* the aqueous conversion of [Mn(C3H2O4)(OH)(H2O)3]⁻ (trigonal bipyramidal, sextet, ligand bound by 1 carboxyl O) to [Mn(C3H2O4)(OH)(H2O)]⁻ (tetrahedral, sextet, ligand bound by 2 carboxyl O), balanced by liquid water; ligand, in any protonation state: malonate: PBE0-D3(BJ)/SMD//B3LYP-D4 with no outer waters (remark: not checked against measurements) standard Gibbs energy change at 25 °C -16.1 kJ/mol
* GaN (P63mc), ordered alloy with Sc substituting for 1 of 4 Ga atoms, wurtzite-type, uncharged Ga3ScN4 cell with P3m1 symmetry, Sc ordered into full (0001) monolayers, shear plane (10-10), shear direction [-12-10], stress-free in all other components: RPBE (remark: a metastable form, as the cell has a lower one with no load) true shear stress (at 1.4% shear strain) 1.19 GPa, true shear stress (at 3.5% shear strain) 2.96 GPa, true shear stress (at 7% shear strain) 5.73 GPa, true shear stress (at 10.5% shear strain) 8.18 GPa, true shear stress (at 14% shear strain) 10.2 GPa, true shear stress (at 17.5% shear strain) 11.6 GPa
* bare, unpassivated (101) surface of the anatase polymorph of TiO2, N atom (bonded to 2 C and Si, and to Ti of the surface; one of 2 alike) of intact adsorbed SiMe2(NMe2)2, coverage 0.86 × 10¹⁴ cm⁻²: HSE06 ΔSCF on r2SCAN+rVV10 geometries (remark: its lab check passed, but had no case like this) core-level N 1s binding energy (from the vacuum level of the adsorbate-free surface, calibrated to one measured line) 404.72 eV
* CH3Br on W(110): r2SCAN+rVV10//rev-vdW-DF2 (remark: the same calculation in rev-vdW-DF2 missed its lab check on binding energies) harmonic free energy of adsorption at 10 Pa (200 °C) 0.11 eV, harmonic free energy of adsorption at 10 Pa (300 °C) 0.33 eV, harmonic free energy of adsorption at 10 Pa (400 °C) 0.55 eV